Simulation summary

| Compound | Symmetry | Case | Method | Remark | Result | experiment |
|---|---|---|---|---|---|---|
| Zr$_5$Al$_2$ intermetallic | #12 | pressure: 6 GPa | LDA | - | theoretical bandgap 0.00 eV | - |
| TiIr$_2$Cu intermetallic | #123 | - | HSE06 | - | theoretical bandgap 0.00 eV | - |
| CoGeSTe | #8 | - | r2SCAN | - | E$_{form}$ -0.05 eV atom⁻¹ | - |
| SrAl$_2$S$_2$Se$_2$ | #66 | - | r2SCAN | - | ⟨ε$_∞$⟩ 4.536; isotropically averaged refractive index n(λ → ∞) 2.130 | - |
| Li3NbS3Te | R3m | -1% biaxial strain in the (0001) plane | PBEsol | - | cell volume per atom 28.3 Å³/atom | - |
| ordered MgSe0.125S0.125Te0.75 | Pm | +1% uniaxial strain along [010] | r2SCAN | - | cell volume per atom 31.3 Å³/atom | - |
| Ba2GaSbO6 | Fm-3m | - | HSE06 | - | E$_{form}$ -2.23 eV atom⁻¹ | - |
| scandium zirconium bismuth antimonide Sc$_2$Zr$_2$BiSb | #107 | in the Sc$_2$Ti$_2$BiSb lattice | rVV10 | - | theoretical bandgap 0.00 eV | - |
| Ni$_4$PdPt$_3$ intermetallic | #139 | - | r2SCAN | - | cell volume per atom 13.1 Å³/atom | - |
| magnesium tin sulfide MgSnS$_2$ | #186 | - | LDA | - | minimum optical phonon frequency ω$_{min}$ at the Γ point (imaginary modes negative) 24.50 cm^-1 | - |
| AlIn$_3$AsSb$_3$ | #25 | - | rMGGAC | - | hole effective mass m$_h$* harmonically averaged over directions 0.350 m₀ | - |
| Cd2ZnSSe2 | P3m1 | - | Stillinger-Weber (force field) | - | minimum optical phonon frequency ω$_{min}$ at the Γ point (imaginary modes negative) 67.28 cm^-1 | - |
| copper aluminum diselenide | #84 | - | r2SCAN | - | lattice parameter a 5.857 angstrom; unit-cell parameter c 6.155 angstrom; D$_{calc}$ 3.909 g cm⁻³; mean nearest-neighbour distance 2.306 angstrom; average distance from Se to its 3 nearest neighbors 2.371 angstrom | CuAlSe2 (chalcopyrite, I-42d): density 4.7 g/cm³ |
| Ga$_7$NAs$_6$ | #146 | - | AK13 | - | average electron effective mass 0.08 m₀ | - |
| Zn3Se2Te | P3m1 | - | PBEsol+U+D4 | - | hole effective mass m$_h$* harmonically averaged over directions 0.223 m₀; G$_H$ 26.59 GPa; VRH-averaged elastic modulus E 69.72 GPa; elastic constant C$_{11}$ 103.2 GPa; elastic constant C$_{12}$ 42.99 GPa | - |
| Sc$_2$Pt$_4$ZnCd intermetallic | #65 | - | HISS | - | theoretical bandgap 0.00 eV | - |
| hexagonal yttrium disilicide | - | - | rev-vdW-DF2 | - | minimum optical phonon frequency ω$_{min}$ at the Γ point (imaginary modes negative) 124.9 cm^-1 | - |
| Na$_2$SrSiO$_4$ | #121 | - | SevenNet-l3i5 (machine-learned potential) | - | E$_{form}$ -2.44 eV atom⁻¹ | - |
| WGeSi | I4mm | - | LDA | - | theoretical bandgap 0.00 eV | - |
| TiV$_5$W$_2$ intermetallic | #139 | - | PET-MAD-S 1.6 (machine-learned potential) | - | minimum optical phonon frequency ω$_{min}$ at the Γ point (imaginary modes negative) 120.9 cm^-1 | - |
| barium thallium niobium oxide Ba$_2$TlNbO$_6$ | #87 | - | LDA | - | E$_{form}$ -2.83 eV atom⁻¹ | - |
| yttrium nickel germanide YNiGe$_2$ | #166 | - | HSE06 | without LO-TO splitting | highest phonon wavenumber at q = 0 (without LO–TO splitting) 249 cm^-1 | - |
| Ir$_2$Cu$_2$Ni intermetallic | #12 | - | PET-OMat-S (machine-learned potential) | without LO-TO splitting | highest phonon wavenumber at q = 0 (without LO–TO splitting) 267 cm^-1 | - |
| Lu2BiSbO6 | R3 | +1% biaxial strain in the (0001) plane, other dimensions held | SCAN0 | - | theoretical lowest direct bandgap 5.292 eV | - |